Calculated properties

[DD-r2SCANH] Ag2AlBS4 (I-4): theoretical largest eigenvalue gap in the neighborhood of the Fermi level = 3.668 eV, theoretical HOMO-LUMO gap = 3.668 eV
[LDA] In2 S1 Sc2(11-20) surface (R-3m, #166), 7.0 Å film: WF = 3.58 eV
[r2SCAN] ordered Si₃.₅Ge₁.₅C₂ (R3, #146), neutral C vacancy defect (site 2 of 2), 42-atom cell: average outward breathing displacement of the defect's nearest neighbours = -0.155 Å, largest atomic shift in the host crystal = 1.021 Å
[MACE-MPA-0 (machine-learned potential)] Nb2V2C3 (R3m), B substituting for C (site 1 of 3), 1 in 12: energy of substitution = 0.18 eV
[LDA] V9Te7Se (P1) (remark: doubtful: it includes the strain energy of another functional's geometry): ΔE_f = -0.35 eV atom⁻¹
[HSE12s] Mo4 Nb1 Ru2 Ti1(10-10) surface (R-3m, #166), 3.8 Å film (remark: doubtful: it includes the strain energy of another functional's geometry): surface energy per unit area = 2.62 J/m2
[r2SCAN] O2 S2 Sn1 Sr2(010) surface (C2/m, #12), 9.5 Å film: theoretical minimum direct energy gap = 2.070 eV
[PBEsol] B1 USb, neutral U vacancy defect, 32-atom cell: mean density of states in a window of roughly ±0.4 eV centred on E_F = 3.189 states/eV per atom, degree of spin polarisation around E_F = 84.13 %, largest on-site spin moment = 2.241 μB
[rev-vdW-DF2] HfTaS2Se2 (P2/m): mean density of states in a window of roughly ±0.2 eV centred on E_F = 0.342 states/eV per atom
[r2SCAN] Mo2 Sb3(100) surface (C2/m, #12), 11.8 Å film: WF = 4.91 eV
[HSE06] ordered Cs₁.₅K₀.₅AuP (Pm, #6): m_h* (harmonic average over directions) = 1.195 m₀
[LDA] Ag1 Pt4 Te8 (I-4m2, #119), Te-site Se (4-fold site), 1 in 16 (remark: doubtful: it includes the strain energy of another functional's geometry): energy of substitution = -0.02 eV
[r2SCAN] Mg2 Sr1 Y1(110) surface (P4/mmm, #123), 5.6 Å film: WF = 3.19 eV
[SG4] Nb1 Ta4 W11 (P-4m2, #115), neutral Ta vacancy defect (next to 8 W), 32-atom cell, from the pure elements (remark: doubtful: it includes the strain energy of another functional's geometry): defect formation energy = 4.92 eV
[r2SCAN+SOC] Ga4 Ge2 Sc3(10-10) surface (P-62m, #189), 17.8 Å film (remark: doubtful: it includes the strain energy of another functional's geometry): surface energy per unit area = 0.97 J/m2
[r2SCAN] Au1 H1 S1 (Aem2, #39), atomically thin sheet, 3 layers: valence band maximum below the vacuum level = 5.01 eV
[r2SCAN] P1 V3 (I-4, #82), neutral interstitial H, 32-atom cell: mean density of states in a window of roughly ±0.4 eV centred on E_F = 0.755 states/eV per atom
[SevenNet-0 (machine-learned potential)] Sn6S2SeTe3 (C2/m): ΔE_f = -0.36 eV atom⁻¹
[PBEsol+DMFT] Al1 Cu2 Fe1 O4(11-20) surface (P-3m1, #164), 7.0 Å film: theoretical bandgap = 2.32 eV
[r2SCAN+rVV10] Ba1 Pt1 Si3 (I4mm, #107), Pt-site Pd, 1 in 5: energy of substitution = 0.70 eV
[PBEsol] As4 La2 Ni3 Pt1 (C222, #21), Ni-site Co (5-fold site), 1 in 9: energy of substitution = 0.07 eV
[HSE06] Au1 Ga1 Sn1 Zr1 (Pmmm, #47), Ga-site Al, 1 in 8 (remark: doubtful: it includes the strain energy of another functional's geometry): energy of substitution = -0.09 eV
[PBEsol] Cl6 Cs2 Fe1 Li1(110) surface (Fm-3m, #225), 7.1 Å film (remark: not the ground state): CBM depth below vacuum = 5.47 eV
[PET-OMat-S (machine-learned potential)] Co2Ni4Cu3Pt (C2): atomic volume = 11.6 A^3/atom